DFT results

compound  system  functional  remark  result
amorphous Si3N4 surface bearing 4.3 fluorine atoms and 4.3 NH groups per square nanometer  etch step (*N)2(*NH)SiF + HF(g) + NH3(g) → (*N)(*NH)SiF2 + *NH + NH3(g) (HF breaking the Si-N back bond (to *N), with NH3 as the proton's relay), at the Si atom initially bonded to one F (1.59 Å) and three N (1.69, 1.80, 1.84 Å), 1.84 Å bond cleaved, 1.16 nm² surface cell  transition-state theory on r2SCAN+rVV10  this method missed its lab check on barriers; its edge-sharing tetrahedra may be unusually reactive; one patch of a glass that a learned potential made; one site of one small amorphous model; the surface is metastable, as it has a lower form  log10 k (k in s⁻¹, reaction from the adsorbed state, 25 °C) 6.3; log10 k (k in s⁻¹, reaction from the adsorbed state, 250 °C) 8.9; log10 k (k in s⁻¹, reaction from the adsorbed state, 600 °C) 10.3
α-cristobalite SiO2(101) with 4.9 single silanols per nm²  reaction O-Fe(C5H5)* + H2S → O-Fe(SH)* + CpH (co-reactant's ligand exchange; following O-H* + FeCp2 → O-Fe(C5H5)* + CpH; the grafted Fe is bonded to one O and one OH of the surface), 1.63 nm² cell  transition-state theory on ωB97M-V//r2SCAN+rVV10  r2SCAN+rVV10 missed its lab check on barriers  log10 of the surface reaction rate constant in s⁻¹, starting from the adsorbed state, at 300 °C 6.1; log10 of the surface reaction rate constant in s⁻¹, starting from the adsorbed state, at 400 °C 7.1
clean Si(111)-2x2, adatom model  reaction B(CH3)3(g) → B(CH3)2* + CH3* (dissociative adsorption; B(CH3)2 goes to the Si rest atom and CH3 to the Si adatom) at an adatom and the nearest rest atom (bare Si and bare Si), A = 1.54 nm² per surface cell  transition-state theory on rev-vdW-DF2//r2SCAN+rVV10  r2SCAN+rVV10 missed its lab check on barriers  log10 of the surface reaction rate constant in s⁻¹, starting from the adsorbed state, at 400 °C 6.5; log10 of the surface reaction rate constant in s⁻¹, starting from the adsorbed state, at 600 °C 8.0; log10 of the surface reaction rate constant in s⁻¹, starting from the adsorbed state, at 800 °C 8.9; log10 of the surface reaction rate constant in s⁻¹, starting from the adsorbed state, at 1000 °C 9.6
bare α-Al2O3(0001)  reaction SiH3* → SiH2* + H* (further dissociation; following SiH3(NiPr2) → SiH3* + NiPr2*; the grafted Si is bonded to one O of the surface), 1.37 nm² cell  transition-state theory on rev-vdW-DF2//r2SCAN+rVV10  not checked against measurements  common logarithm of the reaction rate constant over the barrier (s⁻¹) at T = 100 °C 8.6; common logarithm of the reaction rate constant over the barrier (s⁻¹) at T = 200 °C 9.3; common logarithm of the reaction rate constant over the barrier (s⁻¹) at T = 300 °C 9.8; common logarithm of the reaction rate constant over the barrier (s⁻¹) at T = 400 °C 10.1
H-passivated Si(001)-2×1  reaction GeH3SiH3(g) + H* → SiH3* + GeH4(g) (exchange with a surface group; the molecule's Si atom gives one of its own H atoms to the leaving group, and takes the surface's) at a surface Ge atom next to Si, in-plane supercell area of 2.36 nm²  transition-state theory on HSE06-D3(BJ)//r2SCAN+rVV10  not checked against measurements  base-10 logarithm of the forward reaction rate constant (s⁻¹) from the adsorbed complex at 800 °C 4.0; base-10 logarithm of the forward reaction rate constant (s⁻¹) from the adsorbed complex at 1000 °C 5.4
clean buckled-dimer Ge(100)-p(2×2)  reaction NH3 → NH2* + H* (dissociative adsorption), A = 1.28 nm² per surface cell  transition-state theory on rev-vdW-DF2//r2SCAN+rVV10  r2SCAN+rVV10 missed its lab check on barriers  log10 of the surface reaction rate constant in s⁻¹, starting from the adsorbed state, at 400 °C 4.3